compound & symmetry & functional & average volume per atom [Å^3/atom] \\
\hline
LiScTe$_{2}$ & #164 & AM05 & 25.3 \\